{"compound": "(101)-oriented alpha-cristobalite SiO2 with a silanol number of 4.9 OH/nm2 (all single silanols)", "system": "reaction O-Ge(OEt)3* + H2O → O-Ge(OH)(OEt)2* + EtOH (co-reactant's ligand exchange; following O-H* + Ge(OEt)4 → O-Ge(OEt)3* + EtOH; the grafted Ge is bonded to one O of the surface), 1.63 nm² cell", "method": "transition-state theory on rev-vdW-DF2//r2SCAN+rVV10", "remark": "r2SCAN+rVV10 missed its lab check on barriers; a higher saddle may lie on the way; the products lie above the transition state", "log_10 k(300 °C) for barrier crossing by the adsorbed reactant (k in s⁻¹)": 5.1, "log_10 k(400 °C) for barrier crossing by the adsorbed reactant (k in s⁻¹)": 6.0}